formula & symmetry & theory & remark & ratio of bulk to shear moduli (K/G) & longitudinal acoustic velocity [km/s] & transverse sound velocity [km/s] & average sound velocity [km/s] & Debye temperature T$_D$ [K] & glass limit of κ$_{lat}$ [W/(m K)] \\
\hline
Ga$_2$Pt$_3$Y & P6$_3$/mmc & r2SCAN meta-GGA & metallic, and in good metals electrons carry most of the heat & 2.55 & 4.22 & 2.14 & 2.40 & 277 & 0.71 \\
CaTa2O6 & P42/mnm & r2SCAN meta-GGA & - & 2.31 & 6.39 & 3.35 & 3.75 & 480 & 1.3 \\